Q: What does r²SCAN on HSE06 geometries give for a nearest-neighbor V$_{\mathrm{Ge}}$–C$_{\mathrm{Ge}}$ pair in Ge (at the measured lattice, charge -3, spin 1/2, about Cs symmetry, nucleus: Ge with 3 Ge at 2.50 to 2.51 Å, 4.12 Å from the atom with the most spin, mean of 2 alike) (remark: the isotropic part lacks core polarization)?
A: The isotropic ⁷³Ge hyperfine coupling a is -9.84 MHz and the axial ⁷³Ge hyperfine coupling b (A∥ = a + 2b) is -0.45 MHz.

Q: What does DD-PBE0 on HSE06 geometries give for a nearest-neighbor Y$_{\mathrm{Ge}}$–Al$_{\mathrm{Ge}}$ pair in α-quartz GeO$_{2}$ (charge -1, spin 1/2, about C1 symmetry, nucleus: Ge with 4 O at 1.72 to 1.75 Å, 3.09 Å from the atom with the most spin) (remark: the isotropic part lacks core polarization)?
A: The isotropic ⁷³Ge hyperfine coupling a is 0.53 MHz and the axial ⁷³Ge hyperfine coupling b (A∥ = a + 2b) is -0.07 MHz.